Computed values

compound	space group	system	measured	theory	remark	formation energy [eV per atom]
trigonal VSe2	P-3m1	-	-	PBE+D3(BJ)	not the ground state	-0.69
orthorhombic AlW2	Fmmm	-	-	GGA-PBEsol	-	0.03
tetragonal ordered InP0.5Sb0.5	P-4m2	-	-	PET-OMat-S (machine-learned potential)	-	-0.13
trigonal Ni3SeS	P3	3 + 3 superlattice	-	PET-OMat-S (machine-learned potential)	-	-0.30
trigonal NiCuAl	P3m1	-	-	GGA-PBEsol	-	-0.14
Zn4TeSeS2	P-4m2	3 + 3 superlattice	-	GGA-PBE	-	-0.65
rhombohedral NiSe	R3m	-	NiSe (phase not stated): formation enthalpy = -74.893 kJ/mol	r2SCAN meta-GGA	-	-0.34
Cd2AsI	-	nanosheet	-	rSCAN	doubtful: it includes the strain energy of another functional's geometry	-0.37
hexagonal Co2AgPd	P-6m2	1 + 1 superlattice	-	GGA-PBEsol	-	0.29
trigonal Pb4C2SnGe	P3m1	2 + 2 superlattice	-	DFT-LDA	-	1.00
Pt3PdGe4	Pm	-	-	AM05	doubtful: it includes the strain energy of another functional's geometry	-0.46
trigonal MgCdZn2S4	P3m1	1 + 1 superlattice	-	GGA-PBE	doubtful: it includes the strain energy of another functional's geometry	-0.88
triclinic HfGeZr2O8	P1	1 + 1 superlattice	-	r2SCAN meta-GGA	doubtful: it includes the strain energy of another functional's geometry	-3.30
hexagonal Ni2MnFe	P-6m2	1 + 1 superlattice	-	PW91	-	0.05
monoclinic Pd4SnPbGe2	P2_1	2 + 2 superlattice	-	PET-OMat-S (machine-learned potential)	-	-0.41
MoWGe2Si2	Amm2	1 + 1 superlattice	-	DFT-LDA	-	-0.30
LaTeCl	Pnma	-	-	GGA-PBE	-	-1.99
monoclinic ordered NiSi0.25Ge0.75	Pm	-	-	GGA-PBEsol	-	-0.42
orthorhombic ZnPb4	Ccce	-	-	LAK	doubtful: it includes the strain energy of another functional's geometry	0.15
hexagonal ordered W0.5Mo0.5S2	P-6m2	-	-	AM05	doubtful: it includes the strain energy of another functional's geometry	-0.85
monoclinic In2Al2As3Sb	C2	-	-	GGA-PBEsol	-	-0.25
rhombohedral LiCuTa2O6	R-3	2 + 2 superlattice	-	r2SCAN meta-GGA	-	-2.58
tetragonal LiMgAs	P4/nmm	-	-	DFT-LDA	doubtful: it includes the strain energy of another functional's geometry	-0.72
Zr2MoWN4	P-6m2	1 + 1 superlattice	-	GGA-PBE	-	-0.84